Calculated properties

| crystal | space group | case | method | remark | result |
|---|---|---|---|---|---|
| hexagonal lanthanum oxide | - | C incorporated on the O sublattice, charge -2, on the O site with 6 La at 2.73 Å, atom: O with 4 La at 2.33 to 2.39 Å, 3.2 Å from the defect | r2SCAN ΔSCF | such values missed their lab check | O 1s XPS chemical shift vs. the equivalent site in the defect-free crystal -0.34 eV; O 1s BE shift referenced to the mean over O sites in the pristine host -0.21 eV; O 1s BE shift due to initial-state effects, relative to the same lattice site in the pristine bulk -0.29 eV; final-state relaxation contribution to the O 1s BE shift from the perfect-lattice value at the same site -0.05 eV |
| CHOH* dissociation to CH* + OH* on Al3Ta(110)-Al | - | - | harmonic transition-state theory on optB88-vdW//rev-vdW-DF2 | the same calculation in rev-vdW-DF2 missed its lab check on barriers | lg(k_fwd/s⁻¹) at 200 °C 13.0; lg(k_fwd/s⁻¹) at 300 °C 13.1; lg(k_fwd/s⁻¹) at 400 °C 13.1; base-10 logarithm of the per-site reverse rate constant in s⁻¹ at 300 °C and unit coverages -4.0 |
| amorphous In-Ga-Zn oxide (In:Ga:Zn = 1:4:1) | - | In atom (neighbours O at 2.01, 2.03, 2.12, 2.17 and 2.57 Å; nearest metal Ga at 3.05 Å; 2.51 Å from the defect) at an O vacancy (charge +2; the missing O was bonded to 2 In and 1 Ga; nearest metals Ga at 2.2 Å, In at 2.5 Å, In at 2.6 Å, Ga at 3.1 Å and In at 3.4 Å) | HSE06 on r2SCAN geometries | such values missed their lab check, which had only other elements; a learned potential made the glass | nuclear quadrupole interaction constant C_Q(¹¹⁵In) 340 MHz; asymmetry parameter η of the electric field gradient tensor 0.45 |
| O-vacancy defect near the Hf0.5Zr0.5O2(100) (orthorhombic)/SiO2 (amorphous) interface | - | 1.9 Å into the amorphous SiO2 from interface 1, at a site bonded to 2 Si, Fermi level at the VBM of orthorhombic Hf0.5Zr0.5O2, against O2 molecules | DFT (r2SCAN) | one site in one model; the defect moves or rebonds away from this site; a nearby site is lower; a lower state of another sort isn't counted; not converged with the cell's size; not checked against measurements | E_form(q = +2) 2.27 eV |
| bare GaAs (110) substrate | - | Cl atom (bonded to Ga of the surface) of reacted SiCl4 (split into Cl3Si (on As) and Cl (on Ga)), adsorbed at an areal density of 0.74/nm² | PBEsol ΔSCF on r2SCAN+rVV10 geometries | not checked against measurements; other products may be lower | E_B(Cl 2p3/2) − E_B(Cl 2p3/2, Cl bonded to Si in SiCl4 gas) -3.80 eV |
| reaction Mo(CH3NCH2)(N(CH3)2)3* → Mo(N(CH3)2)3* + CH3NCH2* on Mo(111) | - | - | harmonic transition-state theory on optB88-vdW//rev-vdW-DF2 | the same calculation in rev-vdW-DF2 missed its lab check on barriers | lg(k_fwd/s⁻¹) at 200 °C 12.7; lg(k_fwd/s⁻¹) at 300 °C 12.8; lg(k_fwd/s⁻¹) at 400 °C 12.8; base-10 logarithm of the per-site reverse rate constant in s⁻¹ at 300 °C and unit coverages -9.2 |
| formation of SiBr2* and an adsorbed hydrogen atom from SiHBr2* on silicon-terminated C49-type TiSi2(021) (Miller indices for a < c < b) | - | - | optB88-vdW//rev-vdW-DF2 | not checked against measurements | surface reaction energy ΔE, each adsorbate in its own cell -0.20 eV |
| C40 niobium disilicide | P6222 | - | RPBE + Boltzmann transport | the same calculation in r2SCAN missed its lab check | electron mean free path λ along a at 295 K, from the ρλ product and the phonon-limited resistivity 4.62 nm; phonon-limited electron mean free path at 295 K along the c axis, calculated as ρλ divided by the phonon-limited resistivity 8.22 nm; a-axis electron mean free path at 295 K (current-weighted average) 5.34 nm; c-axis electron mean free path at 295 K (current-weighted average) 10.8 nm |